hcp Sn (11-20) surface, 8.4 Å thick film by DFT (PBEsol) (remark: doubtful) => density of states within about 0.2 eV of the Fermi level 0.458 states/eV per atom
CrRh2, (001) thin film, ~11 Å thick by DFT (r2SCAN) (remark: doubtful) => density of states within about 0.2 eV of the Fermi level 1.025 states/eV per atom, spin polarisation near the Fermi level 33.10 %, largest spin moment on one atom 3.393 μB
orthorhombic RhCo5Ni2 (100) surface [#59], 8.1 Å thick film by hybrid DFT (HSE06) (remark: doubtful: the cells may be in different spin or electronic states, so their differences needn't come from the stated change) => density of states within about 0.2 eV of the Fermi level 0.260 states/eV per atom, spin polarisation near the Fermi level -1.75 %, largest spin moment on one atom 2.209 μB
cubic Cs2HgF6 (110) surface [#225], 6.4 Å thick film by DFT (r2SCAN) (remark: doubtful: the cells may be in different spin or electronic states, so their differences needn't come from the stated change) => density of states within about 0.2 eV of the Fermi level 0.872 states/eV per atom
Pd4Au [Immm], (001) surface, 20.8 Å film by DFT (r2SCAN) => density of states within about 0.2 eV of the Fermi level 1.742 states/eV per atom
tetragonal Sc3RuPt2 (110) surface [#123], 9.3 Å thick film by DFT (PBEsol) (remark: doubtful) => density of states within about 0.2 eV of the Fermi level 0.492 states/eV per atom
hexagonal MgZnGa (11-20) surface [#187], 13.0 Å thick film by HSEsol => density of states within about 0.2 eV of the Fermi level 0.322 states/eV per atom
trigonal Fe2Ni7 (0001) surface [#162], 18.1 Å thick film by r2SCAN+rVV10 => density of states within about 0.2 eV of the Fermi level 0.844 states/eV per atom, spin polarisation near the Fermi level -66.40 %, largest spin moment on one atom 3.024 μB
La2HfZrPt2 [Ibam], (001) surface, 9.3 Å film by optB88-vdW => density of states within about 0.2 eV of the Fermi level 1.061 states/eV per atom
trigonal Mn2Rh3Ge (11-20) surface [#164], 8.5 Å thick film by DFT (r2SCAN) => density of states within about 0.2 eV of the Fermi level 0.494 states/eV per atom, spin polarisation near the Fermi level 14.07 %, largest spin moment on one atom 4.258 μB
tetragonal LaPtAuSi2 (100) surface [#129], 6.5 Å thick film by DFT (PBEsol) => density of states within about 0.2 eV of the Fermi level 0.580 states/eV per atom
tetragonal Y3Ru2Au [#123] by hybrid DFT (HSE06) => density of states within about 0.2 eV of the Fermi level 0.420 states/eV per atom
hexagonal MnFe2Ni (11-20) surface [#187], 3.7 Å thick film by DFT (r2SCAN) => density of states within about 0.2 eV of the Fermi level 0.565 states/eV per atom, spin polarisation near the Fermi level -56.01 %, largest spin moment on one atom 4.134 μB
tetragonal NiB (110) surface [#141], 5.2 Å thick film by DFT (r2SCAN) => density of states within about 0.2 eV of the Fermi level 0.421 states/eV per atom
WPt8 [I4/mmm] by DFT (r2SCAN) => density of states within about 0.2 eV of the Fermi level 0.864 states/eV per atom
tetragonal MgScHf (100) surface [#129], 11.1 Å thick film by DFT (r2SCAN) => density of states within about 0.2 eV of the Fermi level 1.004 states/eV per atom
Cr2Rh3Zn [P4/mmm], (110) surface, 6.3 Å film by DFT (r2SCAN) => density of states within about 0.2 eV of the Fermi level 0.757 states/eV per atom, spin polarisation near the Fermi level 46.26 %, largest spin moment on one atom 3.425 μB
hexagonal Zr4AuGaN2 (11-20) surface [#187], 6.5 Å thick film by DFT (PBEsol) => density of states within about 0.2 eV of the Fermi level 0.674 states/eV per atom
rhombohedral AuIn2Sn2Sb (10-10) surface [#166], 9.2 Å thick film by WC => density of states within about 0.2 eV of the Fermi level 0.413 states/eV per atom
Au2Al, (110) thin film, roughly 8 Å in thickness, outermost Al sites occupied by Mg by DFT (PBEsol) (remark: doubtful) => density of states within about 0.2 eV of the Fermi level 0.299 states/eV per atom
Cr2ZrS4, (001) thin film, film thickness ~11 Å, plane indexed on the ordered lattice by hybrid DFT (HSE06) => density of states within about 0.2 eV of the Fermi level 0.286 states/eV per atom, spin polarisation near the Fermi level 44.37 %, largest spin moment on one atom 3.296 μB
Fe2NiGa [I4/mmm], (100) surface, 6.9 Å film by DFT-LDA => density of states within about 0.2 eV of the Fermi level 0.983 states/eV per atom, spin polarisation near the Fermi level -46.11 %, largest spin moment on one atom 2.580 μB
Ta2NbGe2 [P4/mbm] by vdW-DF2 => density of states within about 0.2 eV of the Fermi level 0.617 states/eV per atom
hexagonal La2NiCuGe2 (11-20) surface [#187], 4.2 Å thick film by hybrid DFT (HSE06) => density of states within about 0.2 eV of the Fermi level 0.699 states/eV per atom